First-principles data

| formula | space group | system | theory | remark | result |
|---|---|---|---|---|---|
| BaSb4O6 | P4/mmm, #123 | constrained to the BaV4O6 lattice | MACE-MPA-0 (machine-learned potential) | - | polycrystalline shear modulus in the Voigt-Reuss-Hill approximation 58.24 GPa; aggregate Young's modulus Y (VRH) 163.1 GPa; elastic stiffness constant C11 498.0 GPa; elastic stiffness constant C12 255.1 GPa; elastic stiffness constant C13 167.7 GPa; elastic stiffness constant C33 342.0 GPa |
| Ti3Cu2AgS8 | R-3m, #166 | - | GGA-PBEsol | - | ΔEf -0.94 eV/atom |
| Sc2InSe | R-3m, #166 | - | vdW-DF-C09 | - | electronic density of states near the Fermi level (within about 0.2 eV) 0.561 states/eV per atom; mean Fermi speed 3.815 10⁵ m/s |
| Cr2TaNbC4 | Imma, #74 | ordered, space group Imma, 46% unlike pairs | optPBE-vdW | doubtful: it includes the strain energy of another functional's geometry | ΔEf -0.25 eV/atom |
| Mn3Fe9NiPt2 | Cm, #8 | - | HSE06 | - | computed band gap 0.00 eV |
| Li2TcF6 | P-3m1 | - | PET-MAD-S 1.6 (machine-learned potential) | - | elastic stiffness constant C11 56.92 GPa; elastic stiffness constant C12 27.06 GPa; elastic stiffness constant C13 3.27 GPa; elastic stiffness constant C33 9.36 GPa; elastic stiffness constant C44 -1.46 GPa |
| PdS6Br2 | P-1, #2 | uniaxially strained by +1% along [001] | HSE06 | doubtful: the pseudopotential, basis or grid may have caused an error | computed band gap 1.97 eV |
| C2H6Hg2O6S2 | C2/c, #15 | at 3 GPa | HSE06+D3(BJ) | - | computed band gap 4.32 eV |
| C26H20N2O4Se4 | C2/c, #15 | - | HSE06+D3(BJ) | - | computed Eg (direct) 1.709 eV |
| Mn2Pt3Al | P4mm, #99 | - | LDA | doubtful: it includes the strain energy of another functional's geometry | ΔEf -0.27 eV/atom |
| BaCa2Sn | Cmcm, #63 | - | r2SCAN+D3(BJ)-ATM+SOC | - | electronic density of states near the Fermi level (within about 0.2 eV) 0.332 states/eV per atom |
| zircon-type hafnium silicate | - | uniaxially strained by -1% along [001] | GLLB-SC | - | computed Eg (direct) 9.147 eV |